Computed values

* AuCu3-type Pt₃Tm: r2SCAN K0 200 GPa
* AlW₅ (Cmmm): r2SCAN K0 272 GPa
* CsLuS₃Zn (Cmcm): r2SCAN K0 33 GPa
* Ca₄H₁₄Mg₃ (P6̄2m): r2SCAN K0 50 GPa
* AlSb2Te2Br4 (P-1): r²SCAN+rVV10 K0 14 GPa
* phoenicochroite (basic lead chromate): r2SCAN K0 41 GPa
* orthorhombic O₅TiY₂: r2SCAN K0 148 GPa
* InLiO₄Pb (P4₃22): r²SCAN+rVV10 K0 95 GPa
* 1:2 ordered perovskite barium magnesium niobate: r2SCAN K0 142 GPa
* Pb₃Zr₅ (P6₃/mcm): r²SCAN+rVV10 K0 108 GPa
* AlB₄Cr₂V (Pmmm): PBEsol K0 260 GPa
* B₆Nb₄Ta (Amm2): r2SCAN K0 285 GPa
* AsSbSnZn (Cc): r²SCAN+rVV10 K0 57 GPa
* CSe₃Y₄ (I4/mmm): r2SCAN K0 86 GPa
* Cl₇RhSe₂ (P2₁/c): r²SCAN+rVV10 K0 14 GPa
* C54 titanium digermanide: PBEsol K0 126 GPa
* Ni₆TiZn₅ (Cmmm): r2SCAN K0 171 GPa
* Al₃Ga₃Ta₂ (P4̄m2): r2SCAN K0 145 GPa
* Nb₂Sn (I4/mmm): r2SCAN K0 162 GPa
* body-centered cubic molybdenum: r2SCAN K0 274 GPa [measured: bulk modulus = 271 GPa]
* Ba₂Ga₃Ge (Fmmm): r2SCAN K0 45 GPa
* Sc5Se8 (C2/m): r²SCAN+rVV10 K0 49 GPa
* wurtz-stannite copper cadmium tin selenide: r2SCAN K0 60 GPa
* STeTi (P3̄m1): r²SCAN+rVV10 K0 36 GPa
* Rh₅W (Cmmm): r2SCAN K0 290 GPa
* Au₂BaGeSe₄ (I222): r²SCAN+rVV10 K0 34 GPa
* CoO₆TeZn₂ (R3): r²SCAN+U K0 163 GPa
* B₂La₃N₅ (P2₁/c): r2SCAN K0 131 GPa
* LaLiSe₂ (P2₁/c): r2SCAN K0 54 GPa
* CaMgP₂Pt₂ (Pmc2₁): r2SCAN K0 110 GPa
* HfBi (Cmcm): r2SCAN K0 94 GPa
* CdHg₂S₃ (Cc): r²SCAN+rVV10 K0 62 GPa